Experiment gives Al(OH)3 (P21/c) a density of 2.4 g/cm³ (gibbsite, specific gravity). With derived from the RPA on the volume (on r2SCAN's orbitals), we obtain for gibbsite Al(OH)$_3$ in P2$_1$/c, monoclinic a density by the RPA of 2.406 g/cm³.

When TiSi (Pnma) is measured, the density is 4.34 g/cm³ (FeB type). With derived from the RPA on the volume (on r2SCAN's orbitals), we obtain for FeB-type TiSi a density by the RPA of 4.24 g/cm³.

Calculations on tetragonal RbLiTe in P4/nmm, tetragonal with derived from the RPA on the volume (on r2SCAN's orbitals) yield a density by the RPA of 3.871 g/cm³.

With derived from the RPA on the volume (on r2SCAN's orbitals), we obtain for monoclinic Fe$_5$Ni$_7$ in C2/m, monoclinic a density by the RPA of 8.32 g/cm³.

With derived from the RPA on the volume (on r2SCAN's orbitals), we obtain for monoclinic MgB$_2$O$_4$ in C2/c, monoclinic a density by the RPA of 3.339 g/cm³.

Calculations on NaMgBO3 in C2/c with derived from the RPA on the volume (on PBEsol's orbitals) yield a density by the RPA of 2.941 g/cm³.